Within LAK on r2SCAN geometries, an O atom (bonded to 3 In and 1 Zn; 3.20 Å from the defect) at an O vacancy holding two H (charge 0; as two H on metals; the missing O was bonded to 3 In and 1 Zn; nearest metals In at 1.9 Å, In at 2.5 Å, In at 2.5 Å, Zn at 2.6 Å and In at 3.6 Å) in amorphous In-Ga-Zn oxide (In:Ga:Zn = 5:1:3) (remark: such values missed their lab check; a learned potential made the glass) is found to have a ¹⁷O quadrupole coupling constant (C_Q) of 2.75 MHz.

Within r2SCAN, an O atom (bonded to 2 In and 1 Ga; 1.89 Å from the defect) at interstitial H (charge +1; as a hydroxyl; nearest metals In at 2.4 Å, Ga at 2.6 Å, In at 2.7 Å, In at 2.9 Å and Ga at 3.2 Å) in amorphous indium gallium oxide with an atomic In:Ga ratio of 3:1 (remark: such values missed their lab check; a learned potential made the glass) is found to have a ¹⁷O quadrupole coupling constant (C_Q) of 2.74 MHz and a η (EFG) of 0.60.

Within HSE06 on r2SCAN geometries, an O atom (bonded to 2 In and 1 Ga; to 3 In and 1 Ga without the defect; 3.06 Å from the defect) at interstitial H (charge +1; as a hydroxyl; nearest metals Ga at 2.4 Å, In at 2.6 Å, Zn at 2.7 Å, Zn at 2.7 Å and Ga at 2.9 Å) in amorphous InGaZnO4 (cooled at 3 K/ps) (remark: such values missed their lab check; a learned potential made the glass) is found to have a ¹⁷O quadrupole coupling constant (C_Q) of 6.14 MHz.

Within r2SCAN, an O atom (bonded to 1 In, 1 Ga and 1 Zn; 2.75 Å from the defect) at interstitial H (charge -1; as a hydroxyl; nearest metals Zn at 2.4 Å, Zn at 2.5 Å, Ga at 2.5 Å, Zn at 2.8 Å and In at 3.1 Å) in amorphous 1:3:2 indium-gallium-zinc oxide (remark: such values missed their lab check; a learned potential made the glass; metals trap two of the electrons, and in HSE06 such forms are almost never as stable as charge +1; includes a lasting rearrangement of the glass) is found to have a ¹⁷O quadrupole coupling constant (C_Q) of 5.08 MHz and a η (EFG) of 0.17.

Within HSE06 on r2SCAN geometries, an O atom (bonded to 2 In and 2 Zn at 1.93 to 2.29 Å) in amorphous In-Ga-Zn oxide (In:Ga:Zn = 4:1:1) (defect-free, quenched sample 1) (remark: such values missed their lab check; a learned potential made the glass) is found to have a ¹⁷O quadrupole coupling constant (C_Q) of -2.20 MHz.

Within r2SCAN, an O atom (bonded to 1 In and 3 Zn; 3.23 Å from the defect) at an O vacancy holding two H (charge 0; as two H on metals; the missing O was bonded to 2 In and 1 Ga; nearest metals Ga at 1.8 Å, In at 2.1 Å, Zn at 3.0 Å, In at 3.2 Å and Zn at 3.4 Å) in amorphous 5:1:6 indium-gallium-zinc oxide (remark: such values missed their lab check; a learned potential made the glass; includes a lasting rearrangement of the glass) is found to have a ¹⁷O quadrupole coupling constant (C_Q) of -1.80 MHz and a η (EFG) of 0.24.

Within LAK on r2SCAN geometries, an O atom (bonded to 4 In; to 3 In without the defect; 2.50 Å from the defect) at interstitial H (charge -1; as H on metal; nearest metals In at 1.8 Å, In at 2.0 Å, In at 2.8 Å, In at 3.2 Å and In at 3.3 Å) in glassy In2O3 (remark: such values missed their lab check; a learned potential made the glass; usually not the lowest form at this charge) is found to have a ¹⁷O quadrupole coupling constant (C_Q) of 3.61 MHz.

An O atom (bonded to 1 In and 3 Zn; 3.65 Å from the defect) at interstitial H (charge +1; as a hydroxyl; nearest metals Zn at 2.3 Å, Zn at 2.5 Å, In at 2.7 Å, Zn at 2.7 Å and In at 2.9 Å) in amorphous indium zinc oxide with an atomic In:Zn ratio of 1:1 was studied in r2SCAN (remark: such values missed their lab check; a learned potential made the glass; includes a lasting rearrangement of the glass), where its ¹⁷O quadrupole coupling constant (C_Q) equals -1.45 MHz and its η (EFG) equals 0.31.

Within r2SCAN, an O atom (bonded to 3 Ga at 1.88 to 1.95 Å) (the lower in coupling of 2 such) in amorphous indium gallium oxide with an atomic In:Ga ratio of 1:5 (quenched sample no. 2, free of defects) (remark: such values missed their lab check; a learned potential made the glass) is found to have a ¹⁷O quadrupole coupling constant (C_Q) of 4.26 MHz and a η (EFG) of 0.47.

Within r2SCAN, an O atom (bonded to 1 In and 3 Zn; 2.84 Å from the defect) at an O vacancy holding one H (charge +1; as H on metal; the missing O was bonded to 1 In and 3 Zn; nearest metals Zn at 1.9 Å, Zn at 2.0 Å, In at 2.3 Å, Zn at 2.4 Å and Zn at 3.1 Å) in amorphous indium zinc oxide with an atomic In:Zn ratio of 1:3 (remark: such values missed their lab check; a learned potential made the glass) is found to have a ¹⁷O quadrupole coupling constant (C_Q) of -2.30 MHz and a η (EFG) of 0.29.

Within LAK on r2SCAN geometries, an O atom (bonded to 2 In and 2 Zn; 2.70 Å from the defect) at interstitial H (charge -1; as H on metal; nearest metals In at 1.7 Å, Zn at 2.4 Å, Zn at 2.4 Å, Zn at 2.5 Å and In at 2.8 Å) in amorphous 3:1:2 indium-gallium-zinc oxide (remark: such values missed their lab check; a learned potential made the glass; usually not the lowest form at this charge) is found to have a ¹⁷O quadrupole coupling constant (C_Q) of -2.25 MHz.

An O atom (of a hydroxyl; neighbours Zn at 2.02 Å (which has 4 O), In at 2.16 Å (5 O), In at 2.34 Å (6 O); H at 1.010 Å; 1.01 Å from the defect) at interstitial H (charge +1; as a hydroxyl; nearest metals Zn at 2.4 Å, Zn at 2.6 Å, Zn at 2.6 Å, In at 2.7 Å and In at 2.8 Å) in amorphous In-Zn oxide (In:Zn = 1:2) was studied in HSE06 on r2SCAN geometries (remark: such values missed their lab check; a learned potential made the glass; the sign means little, as η is near 1), where its ¹⁷O quadrupole coupling constant (C_Q) equals 4.27 MHz and its η (EFG) equals 0.94.